Computed values

r2SCAN meta-GGA run on Ti3Ga (Pmmn) finished: shortest Ti–Ti distance = 2.69 Å, shortest Ti–Ga distance = 2.74 Å
r2SCAN meta-GGA run on Sr3Ga2(SeO3)6 (R-3c) finished: calculated minimum direct band gap = 4.46 eV
r2SCAN+rVV10 shifted to the HSE06 gap run on BaLu2Se4 (Pnma) finished: n(0) = 2.50, high-frequency dielectric constant = 6.25, refractive index at 589 nm = 2.66, double refraction at long wavelengths = 0.052, birefringence (λ = 589 nm) = 0.073, E_onset (direct absorption, α = 1/μm) = 3.00 eV
r2SCAN meta-GGA run on SrRh2F11 (I4/mcm) finished: conduction-band density-of-states effective mass = 15 m₀, conduction band effective density of states Nc at 300 K = 1.4e+21 per cm³, energy offset of the next same-spin conduction band = 0.00 eV, E_CBM(opposite spin) − E_CBM = 1.77 eV, mh = 9.0 m₀, effective hole mass for density of states calculations = 10 m₀